Calculated properties

At the HSE06 hybrid DFT level, intermetallic SrCaSn (Pnma, no. 62) shows a calculated band gap Eg of 0.67 eV.

According to DFT (PBE), CsBrF6 (R-3m, no. 166) has an enthalpy of formation of -1.54 eV/atom.

At the r²SCAN+U level, TbMnCrO6 (terbium manganese chromium oxide) (Cmcm, no. 63) (remark: 4f moments left out) shows a magnetic moment per atom of 0.00 μB per atom.

According to r²SCAN+rVV10, NpAs (neptunium arsenide) (Fm-3m, no. 225) has a calculated band gap Eg of 0.00 eV.

According to r²SCAN+rVV10, AuIrTeBr2 (P21/m, no. 11) has an enthalpy of formation of -0.26 eV/atom.

According to HSEsol, CsAgBrCl2 (I4/mmm, no. 139) has a calculated band gap Eg of 0.21 eV.

According to r2SCAN meta-GGA, LaLu(BO3)2 (R-3, no. 148) has a magnetic moment per atom of 0.00 μB per atom.

At the r2SCAN meta-GGA level, LiTlWO4 (lithium thallium tungsten oxide) (F-43m, no. 216) shows a calculated band gap Eg of 4.29 eV.

At the r2SCAN meta-GGA level, NaAlC4 (sodium aluminum carbide) (P42/nnm, no. 134) shows a calculated band gap Eg of 3.97 eV.

According to PBEsol+DMFT at 600 K with a fixed double counting, paramagnetic, Fe6Rh2N (iron rhodium nitride) (Cmmm, no. 65) (double counting: fixed, kelvin: 600) has an energy gap from paramagnetic DMFT of 0.0 eV, a largest persistent on-site moment along one axis in the paramagnetic DMFT solution of 2.6 μB and a largest equal-time local moment ⟨m_z²⟩^(1/2) from dynamical mean-field theory (DMFT) of 2.84 μB.

At the r2SCAN meta-GGA level, NiHf2N2 (nickel hafnium nitride) (I4/mmm, no. 139) shows a volume per atom of 11.7 A^3/atom.

According to PBEsol+DMFT at 600 K, paramagnetic, BiV2O6 (bismuth vanadium oxide) (C2/m, no. 12) (double counting: following, kelvin: 600) has an energy gap from paramagnetic DMFT of 0.0 eV, a DMFT mass renormalization of 1.8, a DMFT Sommerfeld coefficient per mole of formula units of 22.6 mJ/(mol K²), a largest persistent on-site moment along one axis in the paramagnetic DMFT solution of 0.4 μB and a largest equal-time local moment ⟨m_z²⟩^(1/2) from dynamical mean-field theory (DMFT) of 1.50 μB.